Computed values

HSE06 run on w-aluminium nitride, (Mg(Al) + C(N)) complex, charge 0, spin 1, about Cs symmetry, nucleus: Al with 3 N at 1.85 to 1.88 Å and 1 C at 2.01 Å, 2.01 Å from the atom with the most spin, mean of 2 alike (remark: the ground state is unsure; the isotropic part lacks core polarization) finished: smallest-magnitude principal value of the ²⁷Al hyperfine tensor = 9.10 MHz, principal ²⁷Al hyperfine coupling of second-largest magnitude = -12.2 MHz, principal ²⁷Al hyperfine coupling of largest magnitude = -12.6 MHz